Simulation summary

the gas-phase dissociation P(O)H2 → PH2 + O was studied in B2GP-PLYP-D3(BJ)//ωB97X-D3(BJ) (remark: not checked against measurements), where its ΔE_diss(0 K) equals 4.58 eV. Within ωB97M-V//ωB97X-D3(BJ), gaseous Ga(tBu)2 (name: bis(tert-butyl)gallium) (remark: not checked against measurements) is found to have a vertical IP of 6.42 eV, an adiabatic IP of 5.55 eV, an E(neutral) − E(anion) with both at the neutral equilibrium geometry of 0.77 eV, an adiabatic electron affinity (EA_a) of 1.19 eV and a vertical photodetachment energy of the anion of 1.48 eV. Copper on the aluminum site in rhombohedral AlF3 was studied in r2SCAN with HSE06 band edges (remark: less sure for a partly filled d or f shell; the host's gap may be too narrow; this method missed its lab check), where its charge-state transition level (−/0) referenced to the VBM equals 4.57 eV and its charge-state transition level (−/0) under the CBM equals 5.95 eV. The reaction GeH4(g) → GeH3* + H* (dissociative adsorption) at the two atoms of one dimer (bare Si and bare Si) on adsorbate-free Si0.25Ge0.75(001)-(2×1) (surface supercell of 2.51 nm²) was studied in transition-state theory on r2SCAN+rVV10 (remark: this method missed its lab check on barriers; one random arrangement of the alloy), where its log₁₀ of the rate of crossing the barrier from the gas, per free site, in s⁻¹, at p = 1 Torr and T = 300 °C equals 2.8, its log₁₀ of the rate of crossing the barrier from the gas, per free site, in s⁻¹, at p = 1 Torr and T = 400 °C equals 2.8, its log₁₀ of the rate of crossing the barrier from the gas, per free site, in s⁻¹, at p = 1 Torr and T = 500 °C equals 2.8, its log10 of the rate constant in s⁻¹ from the adsorbed state at 300 °C equals 9.5, its log10 of the rate constant in s⁻¹ from the adsorbed state at 400 °C equals 9.9 and its log10 of the rate constant in s⁻¹ from the adsorbed state at 500 °C equals 10.1. Within r2SCAN molecular dynamics, the Hf primary knock-on atom (PKA) in HfO2 (monoclinic baddeleyite structure, axes a < b < c, β = 99°, bonded to 7 O, 192-atom cell at 0 K, kicked about 3° off [100], 33° from pointing at a bonded neighbour, on a line that passes 1.1 Å from the O atom 1.7 Å ahead, one trajectory after a recoil of 14.3 eV) (remark: may be off, as a trajectory didn't conserve energy well) is found to have a distance between the recoiling atom and its original site 8.04 fs into the recoil of 0.31 Å, a distance between the recoiling atom and its original site 14.18 fs into the recoil of 0.53 Å, a distance between the recoiling atom and its original site 21.07 fs into the recoil of 0.75 Å, a distance between the recoiling atom and its original site 28.29 fs into the recoil of 0.95 Å, a distance between the recoiling atom and its original site 43.29 fs into the recoil of 1.26 Å and a distance between the recoiling atom and its original site 62.04 fs into the recoil of 1.53 Å. Within HISS, Mn on Si's site in β-Si3N4 (P63/m) (net spin 4 μB at charge -1 and 5 μB at charge -2) (remark: such values missed their lab check) is found to have a PL band width W(0 K) for electron capture by the -1 state of 0.67 eV and a spectral width of the emission at T = 0 K (h⁺ capture, initial q = -2) of 0.63 eV. Within LAK ΔSCF on r2SCAN geometries, an O atom (bonded to 3 Hf at 2.03 to 2.16 Å; 2.2 Å from the defect's centre; 4.1 Å into the amorphous HfO2 from the electrode's outer plane) at an O vacancy (4.2 Å into the amorphous HfO2 from the electrode's outer plane) in a stack of amorphous HfO2 between TiN(001) electrodes with 5.2 more O per nm² (remark: atoms' shifts narrowly missed their lab check; one small model of the interface; the stack has a lower, rebuilt form; includes a wider rearrangement of the stack) is found to have an O 1s core-level shift relative to the same atom in the defect-free structure of 1.01 eV. oxygen vacancy with 2 incorporated hydrogen atoms near the interface of amorphous HfO2 on amorphous InGaZnO4 (distance from interface 1 into the amorphous InGaZnO4: 0.8 Å) was studied in r2SCAN (remark: one site in one model; the passivant doesn't stay bonded at the defect; this method missed its lab check), where its O–H bond length in charge state +4 equals 0.983 Å, its harmonic O-H bond-stretching frequency, q = +4 equals 3376 cm^-1, its anharmonically corrected O-H stretching frequency, q = +4 equals 3084 cm^-1, its harmonic O-D stretch wavenumber at charge state +4 equals 2458 cm^-1 and its anharmonic O–D stretching-mode wavenumber (q = +4) equals 2305 cm^-1. the reaction 11 AlH3(N(CH3)3)(g) + RuF5(g) → RuAl6(s) + 5 AlF(g) + 11 N(CH3)3(g) + 33/2 H2(g) was studied in rev-vdW-DF2 (remark: this method missed its lab check, putting depositions too far uphill), where its reaction energy (electronic) equals -6.13 eV, its ΔG at 200 °C with each gas at 1 bar equals -19.18 eV, its ΔG at 300 °C with each gas at 1 bar equals -21.70 eV and its ΔG at 400 °C with each gas at 1 bar equals -24.25 eV. NH3* dissociation to NH2* + H* on Cl/Mo(110) with 8.9 Cl atoms/nm² (A = 1.12 nm²) was studied in rev-vdW-DF2 (remark: this method missed its lab check on clean surfaces' barriers; the barrier may be too high, as the path starts above the reactants' lowest state), where its Ea,app (from the gas-phase reactant) equals 0.85 eV and its coverage-induced shift of the transition-state energy from its clean-surface value, both relative to the gas phase equals 1.20 eV. Erbium on the tin site in tetragonal rutile SnO2 (-1 charge state, 1 × 10²⁰ defects per cm³, excluding scattering by free carriers, isotropic average) was studied in r2SCAN + T-matrix and Boltzmann transport (remark: this method missed its lab check on dopants that give free carriers; the defect's scattering is probably a little low), where its LTC at 300 K with a 20 nm boundary MFP equals 10.4 W m⁻¹ K⁻¹, its LTC at 300 K with a 100 nm boundary MFP equals 18.4 W m⁻¹ K⁻¹ and its LTC at 300 K with a 1000 nm boundary MFP equals 27.7 W m⁻¹ K⁻¹. Within LDA, Si-doped monoclinic Hf0.5Zr0.5O2 (P21/c) with 6.25% of cation sites substituted (Hf15Zr15Si2O64 SQS supercell, one configuration, matched to the polar phase's (001) plane at -2% biaxial strain, own lowest-energy orientation) (remark: not checked against measurements; the monoclinic phase is strongly distorted) is found to have a ΔE relative to the polar Pca2_1 film of -26.6 meV per formula unit. the reaction [Zn(C2H3O2)(H2O)5]⁺ ⇌ [Zn(C2H3O2)(OH)(H2O)3] + H2O + H⁺ in aqueous solution (ligand, in any protonation state: acetate) was studied in r2SCAN-D4/SMD//B3LYP-D4 with 12 explicit outer waters (remark: the same calculation in ωB97M-V/SMD missed its lab check; the method's mean absolute error on like measurements is 2.6 log units), where its −log Ka at 25 °C equals 6.1. Within RPBE on r2SCAN geometries, copper on the aluminum site in hexagonal Ti2AlC (P63/mmc) (remark: not checked against measurements) is found to have a heat of solution of copper (references: bulk Cu and bulk Al) of 1.33 eV. Within HSE06 on r2SCAN geometries, an In atom (bonded to 4 O and 1 H; to 5 O without the defect; 2.02 Å from the defect) at an O vacancy holding two H (charge 0; as two H on metals; the missing O was bonded to 4 In; nearest metals In at 1.9 Å, In at 2.2 Å, In at 2.4 Å, In at 2.4 Å and Ga at 3.4 Å) in amorphous phase of In-Ga-Zn-O with 3:1:2 cation stoichiometry (remark: such values missed their lab check, which had only other elements; a learned potential made the glass) is found to have an indium-115 quadrupolar coupling C_Q of 248 MHz. AlN in the flat-layer P6_3/mmc-type hexagonal structure (planarity imposed), with Ca on 8.33% and Ti on 8.33% of cation sites (relaxed lattice parameters and positions (zero stress), one Al40Ca4Ti4N48 SQS, no configurational averaging) was studied in HSE06 on r2SCAN+rVV10 geometries (remark: this method missed its lab check), where its calculated band gap (counting any defect levels) equals 2.4 eV. gaseous GeCl3(dmp) (name: trichloro(3-dimethylaminopropyl)germane) was studied in ωB97X-D3(BJ), where its net atomic charge of germanium in the Hirshfeld scheme equals 0.41 e, its min. signed Hirshfeld charge on one Cl atom equals -0.20 e, its most positive stockholder (Hirshfeld) charge of any Cl atom equals -0.14 e and its Hirshfeld charge on the 3-dimethylaminopropyl ligand equals 0.06 e. The reaction Y* + 3 F* + 3 Hacac(g) → Y vacancy + Y(acac)3(g) + 3 HF(g) at a top Y atom (originally bonded to 8 F) on YF3(010) facet (cell area 1.66 nm²) was studied in rev-vdW-DF2//r2SCAN+rVV10 (remark: r2SCAN+rVV10 missed its lab check on which materials etch), where its ΔE_overall per atom removed equals 4.48 eV. The 12 O atoms (those within 4 Å of the defect) at interstitial H (charge -1; as H on metal; nearest metals In at 1.8 Å, Zn at 2.0 Å, In at 2.8 Å, Ga at 2.9 Å and Zn at 3.2 Å) in amorphous phase of In-Ga-Zn-O with 1:3:2 cation stoichiometry was studied in r2SCAN (remark: not checked against measurements; a learned potential made the glass; usually not the lowest form at this charge; without the cell's charged background, about 0.2 eV higher per unit of positive charge), where its mean initial-state ΔEB(O 1s) relative to the same atoms with no defect equals -0.10 eV. Within ωB97M-V//ωB97X-D3(BJ), the gas-phase DEA reaction Cl2O + e⁻ → ClO⁻ + Cl (remark: not checked against measurements) is found to have a thermodynamic threshold energy at 0 K of -0.74 eV. A missing gallium atom in cubic GaAs (spin magnetic moments of 1 and 0 μB in charge states -2 and -3, respectively) was studied in DD-r2SCAN + one-dimensional multiphonon theory with HSE06 coupling (remark: such values missed their lab check badly, and real capture can be far faster), where its direct MPE electron capture cross section at 300 K (initial charge -2) equals 3e-19 cm². Within r2SCAN ΔSCF on r2SCAN+rVV10 geometries, a C atom (in C2H6ClSi; bonded to 3 H and Si; one of 2 alike) of reacted SiMe2Cl2 (split into C2H6ClSi (on Ni and Si) and Cl (on Si)) on bare NiSi(010), in the setting Pnma, whose b is the shortest axis (coverage 0.89 per nm²) (remark: its lab check passed, but had no case like this; the thin slab distorts; the surface is metastable, as it has a lower form; other products may be lower) is found to have an EB(C 1s) (EF = 0, calibrated to one experimental line) of 284.12 eV. a bilayer of α-In2Se3-type Ga2S3 (fourfold side down) sliding from AbBcA BaAcB to AbBcA CbBaC stacking (sites labeled bottom to top, uppercase for anions and lowercase for cations) was studied in optB86b-vdW (remark: not checked against measurements; sensitive to the choice of valence shells), where its interlayer binding energy (in AbBcA BaAcB stacking) equals 19.86 meV/Å² and its peak interlayer shear stress (out of AbBcA BaAcB stacking) equals 322 MPa. Within rev-vdW-DF2, CH2CHCHCH2 adsorbed on Ru(10-15) (A = 1.35 nm²) is found to have a work function at an adsorbate density of 3.0 nm⁻² of 3.81 eV, a q_Bader per adsorbate (average, 3.0 nm⁻²) of -0.53 e, a work function at an adsorbate density of 3.7 nm⁻² of 3.91 eV, a q_Bader per adsorbate (average, 3.7 nm⁻²) of -0.47 e, a work function at an adsorbate density of 4.4 nm⁻² of 3.97 eV and a q_Bader per adsorbate (average, 4.4 nm⁻²) of -0.46 e. polar orthorhombic (Pca21) Hf0.5Zr0.5O2 with Mg on 9.38% of the cation sites and compensating vacancies on 4.69% of the O sites (stress-free, one quasi-random Zr15Hf14Mg3O61 cell, uniform polarization reversal through the tetragonal structure) was studied in r2SCAN+rVV10 (remark: not checked against measurements; the reversed state isn't stable), where its barrier to the t-phase equals 9.0 meV per formula unit. Within scalar-relativistic ωB97M-V, an isolated F⁰–Nb⁰ atom pair (lowest-energy state found, zero impact parameter, as a function of c.m. collision energy) (remark: not checked against measurements) is found to have a minimum interatomic separation R_min in a collision at 1000 eV of 0.4519 Å and a minimum interatomic separation R_min in a collision at 3000 eV of 0.2956 Å. Within HSE06 on r2SCAN geometries, the (11-20) IDB* in hexagonal GaN (P63mc) (repeat distance 30 Å) (remark: not checked against measurements) is found to have a calculated bandgap of the fault-free crystal of 3.214 eV. Within r2SCAN+rVV10, wurtzite Al0.67Sc0.33N with B on 8.33% of the cation sites ((0001) film at -2% biaxial strain, one quasi-random Al28Sc16B4N48 cell, uniform polarization reversal through the layered hexagonal structure) (remark: not checked against measurements) is found to have a ferroelectric switching barrier of 297.0 meV per formula unit and a ΔE(reversed − initial), same dopant site occupancy of 16.9 meV per formula unit. interstitial H in amorphous In2O3 (charge +1, as a hydroxyl whose O is bonded to In at 2.10 Å, In at 2.13 Å, with the next O 1.99 Å from H) was studied in r2SCAN (remark: a learned potential made the glass; this method's wavenumbers just missed their lab check), where its harmonic wavenumber of the O–H stretching mode equals 3386 cm^-1, its interatomic distance of the O–H bond equals 0.983 Å and its Bader charge on H equals 0.64 e. Within HSE06, interstitial Ta in zinc-blende AlAs (F-43m) (remark: a lower state may be missing; spin-orbit coupling matters here, and is left out; less sure for a partly filled d or f shell; this method missed its lab check) is found to have a charge-state transition level (+/2+) referenced to the VBM of 1.12 eV, a charge-state transition level (+/2+) under the CBM of 0.97 eV, a charge-state transition level (0/+) referenced to the VBM of 1.61 eV and a charge-state transition level (0/+) under the CBM of 0.48 eV. MoCl5 adsorbed on a full inhibitor layer of benzotriazole (bound by benzotriazole + OH* → C6H4N3* + H2O; 3.6 per nm²), less one molecule per cell, on amorphous Al2O3 with 7.2 OH per nm² (1.11 nm² cell) was studied in r2SCAN+rVV10 (remark: one patch of a glass that a learned potential made; the slab has a lower form), where its shortest chlorine–hydrogen distance, from the molecule to the surface equals 2.46 Å, its d(Mo_mol···N_inh), shortest equals 2.20 Å, its z-position of the precursor Mo relative to the top heavy atom of the undisturbed layer equals 0.2 Å and its Q_Bader(adsorbate) equals -0.23 e. Within r2SCAN + T-matrix and Boltzmann transport, antimony on the boron site in zinc-blende BAs (charge state +2, free-carrier scattering neglected) (remark: this method missed its lab check on dopants that give free carriers) is found to have a lattice thermal conductivity κL (300 K, 1e17 defects/cm³) of 1420 W m⁻¹ K⁻¹, a lattice thermal conductivity at 300 K for a defect concentration of 1 × 10¹⁸ cm⁻³ of 1190 W m⁻¹ K⁻¹, a κ_lat(300 K) at a defect concentration of 1×10¹⁹ cm⁻³ of 542 W m⁻¹ K⁻¹, a κph (T = 300 K, N_def = 1 × 10²⁰ cm⁻³) of 143 W m⁻¹ K⁻¹ and a 300 K lattice thermal conductivity at a defect density of 1E21 cm-3 of 42.9 W m⁻¹ K⁻¹.